BaMg4Sb2Te2 (space group No. 166) | r²SCAN | electron effective mass 0.42 mₑ
ordered LiSn0.5Ge0.5S2 (space group No. 121) | r²SCAN+rVV10 | electron effective mass 0.37 mₑ